compound; case; functional; result
gaseous GaMe2I⁺; doublet, cation of: iododimethylgallium; ωB97X-D3(BJ); "Ga-C distance (center to ligand) 1.927 Å; Ga-I distance 2.746 Å; C-Ga-C angle 155 degrees; smallest C-Ga-I angle 102 degrees; largest C-Ga-I angle 103 degrees"
gaseous [GaEtCl2]2; -; PBE0-D3(BJ); "Ga-C distance (centre to ligand) 1.943 Å; shortest Ga-Cl distance (centre to ligand) 2.138 Å; longest Ga-Cl distance (centre to ligand) 2.354 Å; intrinsic atomic orbital charge on the central Ga 0.76 e; Bader charge on the central Ga 1.49 e; distance between the two central atoms 3.319 Å"
gaseous GaCp; -; PBE0-D3(BJ); "Ga-C distance (centre to ligand) 2.418 Å; intrinsic atomic orbital charge on the central Ga 0.26 e; Bader charge on the central Ga 0.50 e"
gaseous [GaMe2(OtBu)]2; -; PBE0-D3(BJ); "Ga-C distance (centre to ligand) 1.961 Å; Ga-O distance (centre to ligand) 1.954 Å; intrinsic atomic orbital charge on the central Ga 0.95 e; Bader charge on the central Ga 1.56 e; distance between the two central atoms 3.013 Å"
gaseous GaMe3(PMe3); -; PBE0-D3(BJ); "Ga-C distance (centre to ligand) 1.991 Å; Ga-P distance (centre to ligand) 2.486 Å; intrinsic atomic orbital charge on the central Ga 0.65 e; Bader charge on the central Ga 1.27 e"
gaseous Ga(tBu)Cl2; -; PBE0-D3(BJ); "Ga-C distance (centre to ligand) 1.971 Å; Ga-Cl distance (centre to ligand) 2.137 Å; intrinsic atomic orbital charge on the central Ga 0.80 e; Bader charge on the central Ga 1.44 e"
entrance-channel complex of the gas-phase Ga(CH3)3 + Al(CH3)2Cl → Ga(CH3)2Cl + Al(CH3)3 exchange reaction; multiplicity: singlet; ωB97X-D3(BJ); "Ga-C distance (bond that the reaction breaks) 2.20 Å; Ga-C Mayer bond order (bond that the reaction breaks) 0.50; Al-Cl distance (bond that the reaction breaks) 2.13 Å; Al-Cl Mayer bond order (bond that the reaction breaks) 1.12; Ga-Cl distance (bond that the reaction forms) 3.81 Å; Ga-Cl Mayer bond order (bond that the reaction forms) 0.00"
gaseous GaMe2(OtBu); name: (tert-butoxo)dimethylgallium; ωB97X-D3(BJ); "Ga-C distance (center to ligand) 1.957 Å; Ga-O distance 1.795 Å; C-Ga-C angle 126 degrees; smallest C-Ga-O angle 111 degrees; largest C-Ga-O angle 122 degrees"
gaseous GaMeF2; -; PBE0-D3(BJ); "Ga-C distance (centre to ligand) 1.922 Å; Ga-F distance (centre to ligand) 1.740 Å; intrinsic atomic orbital charge on the central Ga 1.36 e; Bader charge on the central Ga 1.75 e"
gaseous GaMe2(OiPr); name: isopropoxodimethylgallium; ωB97X-D3(BJ); "Ga-C distance (center to ligand) 1.963 Å; Ga-O distance 1.798 Å; C-Ga-C angle 129 degrees; smallest C-Ga-O angle 113 degrees; largest C-Ga-O angle 118 degrees"
gaseous GaMe2(AsH3); name: (arsine)dimethylgallium; ωB97X-D3(BJ); "Ga-C distance (center to ligand) 1.997 Å; Ga-As distance 2.637 Å; As-Ga-C angle 101 degrees; C-Ga-C angle 120 degrees"
gaseous Ga(CF3)3; -; PBE0-D3(BJ); "Ga-C distance (centre to ligand) 2.017 Å; intrinsic atomic orbital charge on the central Ga 0.75 e; Bader charge on the central Ga 1.36 e"
gaseous GaMe2(NiPr2)⁺; doublet, cation of: (diisopropylamido)dimethylgallium; ωB97X-D3(BJ); "Ga-C distance (center to ligand) 1.938 Å; Ga-N distance 2.005 Å; C-Ga-C angle 140 degrees; C-Ga-N angle 110 degrees"
transition state for the gas-phase protolysis reaction Ga(CH3)3 + N2H4 → Ga(NH2NH)(CH3)2 + CH4; singlet reaction channel; ωB97X-D3(BJ); "Ga-C distance (breaking bond) 2.27 Å; Ga-C Mayer bond order (breaking bond) 0.51; H-N distance (breaking bond) 1.34 Å; H-N Mayer bond order (breaking bond) 0.39; Ga-N distance (forming bond) 2.00 Å; Ga-N Mayer bond order (forming bond) 0.66"
gaseous GaMe2(NHiPr); -; PBE0-D3(BJ); "Ga-C distance (centre to ligand) 1.954 Å; Ga-N distance (centre to ligand) 1.818 Å; intrinsic atomic orbital charge on the central Ga 0.91 e; Bader charge on the central Ga 1.41 e"
gas-phase adduct of Ga(C2H5)3 with HCOOH preceding protonolysis to Ga(C2H5)2(HCOO) and C2H6; multiplicity: singlet; ωB97X-D3(BJ); "Ga-C distance (bond that the reaction breaks) 2.02 Å; Ga-C Mayer bond order (bond that the reaction breaks) 0.90; H-O distance (bond that the reaction breaks) 0.99 Å; H-O Mayer bond order (bond that the reaction breaks) 0.91; Ga-O distance (bond that the reaction forms) 2.20 Å; Ga-O Mayer bond order (bond that the reaction forms) 0.27"
gaseous GaMe2(NCO)⁻; doublet, anion of: (isocyanato)dimethylgallium; ωB97X-D3(BJ); "Ga-C distance (center to ligand) 2.023 Å; Ga-N distance 1.984 Å; C-Ga-C angle 114 degrees; C-Ga-N angle 104 degrees"
gaseous GaMe2(NEtMe); name: (ethylmethylamido)dimethylgallium; ωB97X-D3(BJ); "Ga-C distance (center to ligand) 1.966 Å; Ga-N distance 1.831 Å; C-Ga-C angle 127 degrees; smallest C-Ga-N angle 116 degrees; largest C-Ga-N angle 117 degrees"
Ga(CH3)3 + SiCl4 → Ga(CH3)2Cl + SiCl3CH3 ligand-exchange transition state in the gas phase; singlet reaction channel; ωB97X-D3(BJ); "Ga-C distance (breaking bond) 2.11 Å; Ga-C Mayer bond order (breaking bond) 0.59; Si-Cl distance (breaking bond) 2.13 Å; Si-Cl Mayer bond order (breaking bond) 0.93; Ga-Cl distance (forming bond) 2.43 Å; Ga-Cl Mayer bond order (forming bond) 0.37"
Ga(C2H5)3 + Si2H6 → GaH(C2H5)2 + CH3CH2SiH2SiH3 ligand-exchange transition state in the gas phase; singlet reaction channel; ωB97X-D3(BJ); "Ga-C distance (breaking bond) 2.19 Å; Ga-C Mayer bond order (breaking bond) 0.49; Si-H distance (breaking bond) 1.70 Å; Si-H Mayer bond order (breaking bond) 0.42; Ga-H distance (forming bond) 1.68 Å; Ga-H Mayer bond order (forming bond) 0.46"
gaseous GaMe2(acac); name: (acetylacetonato)dimethylgallium; ωB97X-D3(BJ); "Ga-C distance (center to ligand) 1.962 Å; Ga-O distance (center to ligand) 1.957 Å; C-Ga-C angle 130 degrees; C-Ga-O angle 107 degrees; O-Ga-O angle 93 degrees"
product complex for the gas-phase ligand-exchange reaction Ga(CH3)3 + Zn(C2H5)2 → Ga(C2H5)(CH3)2 + Zn(C2H5)(CH3); multiplicity: singlet; ωB97X-D3(BJ); "Ga-C distance (bond that the reaction breaks) 2.59 Å; Ga-C Mayer bond order (bond that the reaction breaks) 0.14; Zn-C distance (bond that the reaction breaks) 2.91 Å; Zn-C Mayer bond order (bond that the reaction breaks) 0.06; Ga-C distance (bond that the reaction forms) 2.00 Å; Ga-C Mayer bond order (bond that the reaction forms) 0.93"